DFT results

Crystal	Space group	Method	Largest coupling of a longitudinal thickness vibration [%]	Largest longitudinal piezoelectric strain coefficient [pC/N]	Largest longitudinal piezoelectric stress coefficient [C/m²]	Largest transverse coefficient e31,f of a clamped film [C/m²]	Largest longitudinal piezoelectric voltage coefficient [mV m/N]	Largest harvesting figure e31,f²/ε [GPa]
MgScAl₃SiN₆	P2₁, no. 4	r2SCAN meta-GGA	13.2	11.2	2.20	1.80	78.5	25.1